DFT results

Within r²SCAN, a Na-for-Rb substitution (site 2 of 2) in Rb2ThSnS4 (P2/m) (1 out of 8) is found to have a lattice constant a of 7.389 Å, a lattice constant b of 4.240 Å, a lattice constant c of 7.946 Å and a change in volume per atom of -0.631 %.